DFT results

HSE06+D3 predicts that C₁₀H₆Te₂ in P-1 has a mean electron mass of 1.75 electron masses.

Experiment gives unstrained B (β-rhombohedral, R-3m) an electron mass of 4.5 m_e. PBEsol predicts that α-B (+1.6% strain applied along the [11-20] axis) (remark: doubtful) has a mean electron mass of 0.69 electron masses.

rev-vdW-DF2 predicts that AuFeIBr₃ in P1 has a mean electron mass of 2.84 electron masses.

MVS predicts that PF3 in P63 has a mean electron mass of 2.17 electron masses.